Within r2SCAN+rVV10, the LaCd(100) (Pm-3m)/Sb2Se3(100) (Pnma) interface is found to have a shortest distance across of 2.85 Å and an interface dipole of -2.17 eV. the LaCuOSe(102) (P4/nmm)/SrAs(10-10) (P-62m) interface was studied in r2SCAN+rVV10, where its work of separation equals 1.02 J/m², its shortest distance across equals 2.38 Å and its interface dipole equals 0.46 eV. Within r2SCAN+rVV10 with HSE06 band edges, monolayer arsenene on TiSe2 (remark: this method failed a lab check: a barrier's change between two contacts, against spectra) is found to have an electron barrier of 1.672 eV and a hole barrier of 0.432 eV. the monolayer MoS2–Si0.6Er0.4O1.8 interface was studied in r2SCAN with hybrid band edges (remark: a learned potential made the glass; this method failed its lab check; 4f levels left out), where its electron barrier equals 2.785 eV and its hole barrier equals 2.605 eV. Within r2SCAN with HSE06 band edges, crystalline AlTi on amorphous HfO2 (remark: a learned potential made the glass; doubtful) is found to have a hole barrier of 4.179 eV. Within r²SCAN, K on ZnS(110) is found to have an interface energy of -1.82 J/m². Within r2SCAN+rVV10, the CuInO2(01-12) (R-3m)/FeAs2(010) (Pnnm) interface is found to have a work of separation of 0.74 J/m², a shortest distance across of 1.85 Å and an interface dipole of -0.77 eV. a Tl(10-11) (P63/mmc)/RbSmS2(0001) (R-3m) Schottky contact was studied in r2SCAN+rVV10 with HSE06 band edges (remark: this method failed a lab check: a barrier's change between two metals on one substrate; 4f levels left out), where its electron barrier equals 2.79 eV and its hole barrier equals 0.30 eV. the LaOCl(001) (P4/nmm)/Al(100) (Fm-3m) interface was studied in r2SCAN+rVV10 (remark: an idealized interface; this method failed its lab check), where its inverse interface capacitance with relaxed ions equals 2.1 m²/F and its added equivalent oxide thickness with relaxed ions equals 0.7 Å. Within HSE06, interfacial phosphorus impurity on silicon lattice sites, Pt2Si(001) on Si(001) (1.69×10¹⁴ per cm²) (remark: the Fermi level reaches a band edge; an idealized interface; the same calculation in r2SCAN failed its lab check) is found to have an electron barrier of -0.01 eV and a hole barrier of 1.16 eV. Within HSE06, WSi2(110)/Si(001) contact with Sn dopant atoms on interfacial Si sites (1.12×10¹⁴ per cm²) (remark: an idealized interface; the same calculation in r2SCAN failed its lab check) is found to have an electron barrier of 0.79 eV and a hole barrier of 0.36 eV. Within r2SCAN with hybrid band edges, amorphous Zn0.7Ti0.3O1.3 on GaN (remark: a learned potential made the glass) is found to have a hole barrier of 0.767 eV. the Ta3B2(110) (P4/mbm)/TiSi2(010) (Fddd) interface was studied in r2SCAN+rVV10, where its work of separation equals 4.00 J/m², its shortest distance across equals 2.00 Å and its contact potential equals -0.49 eV. Within r2SCAN with HSE06 band edges, a VP4/Ge(110) Schottky junction (remark: this method failed its lab check) is found to have an electron barrier of 0.42 eV and a hole barrier of 0.23 eV. Within r2SCAN+rVV10, the GaP(111)B (F-43m)/YI3(0001) (R-3) interface is found to have a work of separation of 0.25 J/m², a shortest distance across of 2.91 Å and an interface dipole of 0.86 eV. a Zr/InAs(001) Schottky junction was studied in r²SCAN, where its interface energy equals -1.51 J/m². Within r2SCAN+rVV10, the BaSrTi2O6(100) (I4mm) [perovskite (110)]/Bi2SiO5(110) (Cmc21) interface is found to have a work of separation of 1.15 J/m², a shortest distance across of 2.10 Å and an interface dipole of 0.45 eV. Within r2SCAN+rVV10, P63/mmc V2GaC(0001) on Pm-3m FeNi3(111) is found to have a work of separation of 5.14 J/m², a shortest distance across of 2.31 Å and a contact potential of -0.24 eV. amorphous Mg0.6P0.4O1.6 on Si was studied in dielectric-dependent PBE0 (remark: a learned potential made the glass; this method failed its lab check), where its calculated insulator gap equals 8.398 eV. Within r2SCAN+rVV10, the InGaN2(010) (Pmc21) [wurtzite (10-10)]/LaRhO3(110) (Pnma) interface is found to have a work of separation of 1.97 J/m², a shortest distance across of 1.85 Å and an interface dipole of 1.14 eV. Al(111)/monolayer h-BN was studied in r2SCAN+rVV10 with HSE06 band edges, where its electron barrier equals 2.723 eV and its hole barrier equals 2.898 eV. the CdSe(110) (F-43m)/AlInAs2(100) (P-4m2) [zincblende (110)] interface was studied in r2SCAN+rVV10, where its work of separation equals 1.43 J/m², its shortest distance across equals 2.44 Å and its interface dipole equals -0.13 eV. Within r2SCAN+rVV10, the P2O5(100) (Pnma)/NbFeSb(110) (F-43m) interface is found to have a work of separation of 0.32 J/m², a shortest distance across of 2.11 Å and an interface dipole of 0.15 eV. Within r2SCAN+rVV10, the YSi(001) (Cmcm)/Sc4C3(110) (I-43d) interface is found to have a shortest distance across of 2.01 Å.